{"compound": "Ba2Zn7(AsO4)6", "space_group": "P-3", "method": "DFT-r2SCAN", "modulus of rigidity (G) [GPa]": 10, "Young's modulus [GPa]": 28}
{"compound": "InSnNb2S4", "space_group": "P3m1", "system": "(0001) face", "method": "DFT-r2SCAN", "γ_surf [J/m²]": 0.1}
{"compound": "SrCaOBrCl", "space_group": "C2/m", "method": "DFT-r2SCAN", "cell volume per atom [Å³/atom]": 24}
{"compound": "Ti2BeGe3Te", "space_group": "P4/nmm", "method": "DFT-r2SCAN", "calculated bandgap [eV]": 0.0}
{"compound": "KSn2Sb2", "space_group": "C2/m", "method": "r2SCAN+rVV10", "cell volume per atom [Å³/atom]": 33}
{"compound": "Cu2O (cuprous oxide)", "space_group": "P21/m", "observed": "Cu2O (cubic, Pn-3m): density = 6 g/cm³", "method": "r2SCAN+U+rVV10", "mass density [g/cc]": 6.26, "energy above the convex hull of competing phases [meV/atom]": 32}
{"compound": "InCrNbO7", "space_group": "P-1", "method": "DFT-r2SCAN", "electronic dielectric permittivity ε_el (r2SCAN meta-GGA)": 3.58}
{"compound": "Ba2SrIn2O6", "space_group": "C2/m", "method": "DFT-HSE06", "magnetization M [μ_B/atom]": 0.0}
{"compound": "SrPb2S3", "space_group": "Immm", "system": "(130) surface", "method": "r2SCAN+rVV10", "ionization potential [eV]": 4.5}
{"compound": "Th2CAs", "space_group": "R-3m", "system": "(10-14) face", "method": "r2SCAN+rVV10", "electron work function [eV]": 2.9}
{"compound": "Hg2InAs2Se6", "space_group": "P-42c", "method": "r2SCAN+rVV10", "mass density [g/cc]": 5.90, "atomization energy per atom [eV/atom]": 2.64}
{"compound": "NaNbTe2", "space_group": "P63/mmc", "system": "(0001) face", "method": "r2SCAN+rVV10", "remark": "may be polar", "γ_surf [J/m²]": 0.8}
{"compound": "marcasite-type sodium superoxide", "system": "(001) face", "method": "DFT-r2SCAN", "γ_surf [J/m²]": 0.3}
{"compound": "Ir8Pd3Hg3CdGa3Al6", "space_group": "P4mm", "method": "DFT-r2SCAN", "mass density [g/cc]": 13.13, "energy above the convex hull of competing phases [meV/atom]": 31, "atomization energy per atom [eV/atom]": 4.92, "density of states at the Fermi level [per eV per atom]": 0.19}
{"compound": "Li3FeAl2O6", "space_group": "I-42d", "method": "r2SCAN+U", "cell volume per atom [Å³/atom]": 10}
{"compound": "CaHfN2", "space_group": "R-3m", "method": "DFT-r2SCAN", "cell volume per atom [Å³/atom]": 13}
{"compound": "Ti6Hg2O3", "space_group": "P-3m1", "method": "DFT-r2SCAN", "modulus of rigidity (G) [GPa]": 71, "Young's modulus [GPa]": 185}
{"compound": "HfTi2", "space_group": "P6/mmm", "method": "DFT-r2SCAN", "magnetization M [μ_B/atom]": 0.0}
{"compound": "MgMo9Zn7Al18Ge", "space_group": "P1", "system": "(100) surface", "method": "DFT-r2SCAN", "γ_surf [J/m²]": 1.6}
{"compound": "K2BaGe4B14N14", "space_group": "P1", "method": "DFT-HSE06", "calculated SOC-corrected band gap [eV]": 1.63}
{"compound": "RaCu2TiS4", "space_group": "P3121", "method": "r2SCAN+rVV10", "cell volume per atom [Å³/atom]": 22}
{"compound": "Ba4Pt4CdZn2In", "space_group": "P222", "method": "DFT-r2SCAN", "surface energy for the energetically favored orientation and termination [J/m²]": 0.30, "work function ϕ of the energetically favoured termination of the easiest-to-form crystal face [eV]": 1.87}
{"compound": "MnCo5Pt4", "space_group": "P21/m", "system": "(010) face, slab: large", "method": "RPBE", "E_ads(O) from RPBE [eV]": 0.42}
{"compound": "K3VO4 (potassium orthovanadate)", "space_group": "Pnma", "system": "H interstitial defect", "method": "r2SCAN, against HSE06's band edges", "donor depth below E_c [eV]": 1.61, "acceptor charge transition level referenced to the VBM [eV]": 4.31, "ionization energy of the deepest defect level, measured from the nearer band edge [eV]": 1.61, "formation energy of interstitial H⁺ with the Fermi level at the valence band maximum (H2 gas reference) [eV]": -2.04}
{"compound": "Th3O4Te2", "space_group": "I4/mmm", "method": "r2SCAN+rVV10", "cell volume per atom [Å³/atom]": 20}
{"compound": "SrTiSiO5", "space_group": "P212121", "method": "DFT-HSE06", "magnetization M [μ_B/atom]": 0.0}
{"compound": "LiGdSi2N4", "space_group": "I-4", "method": "DFT-HSE06", "calculated bandgap [eV]": 5.1}
{"compound": "Ba10(O2)(PO4)6", "space_group": "P-1", "method": "PBE0", "calculated lowest direct bandgap [eV]": 5.25, "mass density [g/cc]": 4.75, "energy above the convex hull of competing phases [meV/atom]": -6}
{"compound": "Na2BiS2", "space_group": "P-1", "method": "r2SCAN+rVV10", "mass density [g/cc]": 4.21, "energy above the convex hull of competing phases [meV/atom]": 89, "atomization energy per atom [eV/atom]": 3.09}
{"compound": "La3C12As2", "space_group": "P-3m1", "system": "(0001) face", "method": "r2SCAN+D4", "γ_surf [J/m²]": 0.2}
{"compound": "Ti4Si2Te", "space_group": "Cmce", "method": "DFT-r2SCAN", "magnetization M [μ_B/atom]": 0.0}
{"compound": "Sc6Nb3C8", "space_group": "P1", "method": "DFT-r2SCAN", "maximum magnetic moment on an individual atom [μB]": 0.04, "magnetic polarization J [T]": 0.05, "magnitude of the spin polarisation P at the Fermi energy [%]": 24}